NiLiSbO₄ in Imma was studied in r²SCAN+U, where its energy of formation equals -1.74 eV per atom. Within HSE06, harmonic, Sr4Fe3O10 in I4/mmm is found to have a highest phonon at Γ without the LO shift by HSE06 of 591 cm⁻¹, a most imaginary phonon (negative, or 0 if there is none) by HSE06 of -916 cm⁻¹, a lowest optical phonon at Γ (negative if imaginary) by HSE06 of 78 cm⁻¹, a lowest phonon among the waves that double the cell (negative if imaginary) by HSE06 of -916 cm⁻¹ and a top of the phonon spectrum by HSE06 of 593 cm⁻¹. Within r²SCAN+rVV10, orthorhombic DyAlO$_3$ (remark: 4f moments left out) is found to have a net moment of 0.00 μB per atom. Within isotropic Eliashberg theory in PBEsol, Ba$_3$Pt$_4$In$_4$ intermetallic in Immm is found to have a superconducting temperature by isotropic Eliashberg theory of 0.0 K. The (123) surface of CuIn2Se4 in I-4 was studied in r²SCAN+rVV10, where its surface energy equals 0.52 J/m². Within r2SCAN, lanthanum gallium oxide (La$_4$Ga$_6$O$_{15}$) in Ima2 is found to have an electronic permittivity by r2SCAN of 3.85. Sr$_2$CuMnO$_3$S in P4/nmm was studied in r2SCAN, where its energy of formation equals -2.23 eV per atom. Hf$_6$CN$_5$ in C2/m was studied in r2SCAN, where its resistivity at 300 K equals 16.6 μΩ cm. Within r2SCAN, rubidium lanthanum copper sulfide (RbLa$_2$CuS$_4$) in Cmcm is found to have a lattice thermal conductivity along a at 300 K by the Boltzmann equation in r2SCAN of 2.15 W/(m K), a lattice thermal conductivity along b at 300 K by the Boltzmann equation in r2SCAN of 1.34 W/(m K), a lattice thermal conductivity along c at 300 K by the Boltzmann equation in r2SCAN of 1.60 W/(m K), a free path beyond which half of the heat is carried at 300 K by the Boltzmann equation in r2SCAN of 32.1 nm, a mean lattice thermal conductivity with one isotope of each element at 300 K by the Boltzmann equation in r2SCAN of 1.70 W/(m K) and a share of the heat-carrying phonons' scattering that is by four-phonon collisions at 300 K by the Boltzmann equation in r2SCAN of 16.0 %. cesium sulfide (Cs$_2$S$_3$) in Cmc2$_1$ was studied in BSE on r²SCAN, where its linear dichroism of the S K edge equals 0.61 Mb and its depth of the S K edge's first peak under the conduction band by the Bethe-Salpeter equation equals 2.2 eV. CaBe$_{13}$ intermetallic in Fm$\bar{3}$c was studied in r2SCAN, where its net moment equals 0.00 μB per atom. The (001) surface of stannite Cu2ZnGeS4 in I-42m was studied in r2SCAN, where its surface energy equals 0.49 J/m². Within r2SCAN, the (311) surface plane of zinc chromium telluride (ZnCr$_2$Te$_4$) in Fd$\bar{3}$m is found to have a surface energy of 0.56 J/m². Within G0W0@r²SCAN, with spin-orbit coupling where it matters, averaged at 300 K, over all directions, ilmenite-type CuVO$_3$ in R$\bar{3}$ (start: r²SCAN, carriers: electrons) is found to have a mean electron mass by G0W0 of 3.38 mₑ. Li2SnGeS4 in I-42m (carriers: holes) was studied in HSE06, where its hole mass in HSE06, in the lightest direction equals 0.45 mₑ, its hole mass in HSE06, in the heaviest direction equals 1.00 mₑ, its assured density-of-states mass of the holes in HSE06 equals 1.29 mₑ, its complexity factor of the holes in HSE06 equals 2.5, its assured complexity factor of the holes in HSE06 equals 2.5 and its least vertical distance from the holes' band to the next, near its edge, in HSE06 equals 0.56 eV. Within r²SCAN+U, the (311) surface plane of copper gallium oxide (CuGa$_5$O$_8$) in F$\bar{4}$3m is found to have a surface energy of 1.10 J/m². The (110) surface plane of BaIn$_2$Al$_2$ intermetallic in I4/mmm was studied in r2SCAN, where its surface energy equals 0.76 J/m². chalcopyrite BeGeP$_2$ was studied in r²SCAN+rVV10, where its bulk modulus equals 93 GPa. zircon (ZrSiO$_4$) was studied in r²SCAN+rVV10, where its shear modulus equals 108 GPa and its Young's modulus equals 280 GPa. Experimentally, it has a shear modulus of 109 GPa (zircon, single crystal, 298 K, isotropic average, nonmetamict) and a Young's modulus of 195 GPa (zircon, 298 K). Pt2Mo-type MoNi2 in Immm was studied in r2SCAN, where its spin polarisation of the current, negative for the minority spin equals 0.00 %, its lowest plasma frequency of any direction equals 4.08 eV, its highest plasma frequency of any direction equals 6.95 eV, its resistivity times mean free path equals 8.3 10⁻¹⁶ Ω m², its resistivity times mean free path, along the best axis equals 5.6 10⁻¹⁶ Ω m² and its resistivity times mean free path, along the worst axis equals 12.9 10⁻¹⁶ Ω m². PrHfF7 in P21 was studied in HSE06, where its lattice thermal conductivity in its best direction at 300 K by the Boltzmann equation in HSE06 equals 1.38 W/(m K). Within r2SCAN, a (11$\bar{2}$0)-oriented Sr$_6$ScAl(BO$_3$)$_6$ surface in R$\bar{3}$ is found to have an ionization potential of 3.82 eV. Within r²SCAN+rVV10, defect chalcopyrite HgGa$_2$Se$_4$ is found to have a volume of 25.5 Å³ per atom. Zn2WO4 in Imm2 (gap: G0W0, wavelength: 248, thickness: 500) was studied in r2SCAN, where its calculated Kane energy of the transition across the least direct gap equals 0.00 eV.